Computed values

rev-vdW-DF2 predicts that solid Sn(StBu)4 (P-421c molecular crystal with 2 formula units in the primitive unit cell) has a calculated density of 1.407 g/cm^3, a lattice constant a of 11.058 Å, a lattice constant c of 9.175 Å and a lowest non-acoustic phonon frequency at the Gamma point of 29 cm⁻¹. harmonic transition-state theory on optB88-vdW//rev-vdW-DF2 predicts that the conversion of the adsorbates Al(CH3CH(CH2)CH3)3F and TiF3 into the adsorbates Al(CH3CH(CH2)CH3)2F and Ti(CH3CH(CH2)CH3)F3 on Al3Ti(110) terminated by aluminum (remark: the same calculation in rev-vdW-DF2 missed its lab check on barriers; the barrier may be too low, as DFT didn't follow the whole path) has a log10 of the forward rate coefficient in s⁻¹ per surface site at 200 °C, for unit coverages of the reactants of 7.5, a log10 of the forward rate coefficient in s⁻¹ per surface site at 300 °C, for unit coverages of the reactants of 8.4, a log10 of the forward rate coefficient in s⁻¹ per surface site at 400 °C, for unit coverages of the reactants of 9.0 and a log10 of the reverse rate constant in s⁻¹ at 300 °C, per site at unit coverages of 3.8. r2SCAN+rVV10//rev-vdW-DF2 gives SiI4 surface species on a NbSi2(10-12) slab with silicon termination (remark: the same calculation in rev-vdW-DF2 missed its lab check; some starts fell apart, so it may be short-lived) a chemisorption or physisorption energy (negative if bound) of -0.85 eV and a formation energy (gas-phase references: HI, SiH4, H2) of -3.61 eV. RPBE//rev-vdW-DF2 predicts that the surface reaction CH3CH(CH2)CH3* → CH3CH(CH)CH3* + H* on the Al-terminated γ-TiAl(110) surface has a forward barrier Ea,fwd, referenced to the adsorbed reactant of 1.32 eV. transition-state theory on HSE06-D3(BJ) on r2SCAN+rVV10 geometries predicts that one Ne atom on free-standing graphene with a divacancy (remark: not checked against measurements; rough, by a factor of ten or more; no tunnelling) has a log10 of the permeation rate per pore in s⁻¹ from the gas at 1 bar and 25 °C of -97.2 and a log10 of the permeation rate per pore in s⁻¹ from the gas at 1 bar and 400 °C of -39.8. r2SCAN+rVV10 gives the reaction Hacac → acac* + H* (by O-H scission; Hacac = acetylacetone (enol)) on bare Ru(0001) surface (surface cell area 1.01 nm²) (remark: not checked against measurements) a ΔE_rxn (separated reactants → adsorbed products, surface annealed) of -2.69 eV. ωB97X-D3(BJ) predicts that gaseous Ga(C2H5)3 has a molecular dipole moment of 0.00 D. harmonic transition-state theory on RPBE//rev-vdW-DF2 gives the reaction Mo(C2H5)Br3* → MoBr3* + C2H5* on Mo(110) (remark: a lower path, on which other bonds change too, may exist; no saddle was found on the path; a reactant or product has no intact minimum; further bonds break past the saddle) a log10(kf/s⁻¹) at 200 °C of 7.8, a log10(kf/s⁻¹) at 300 °C of 8.9 and a log10(kf/s⁻¹) at 400 °C of 9.6.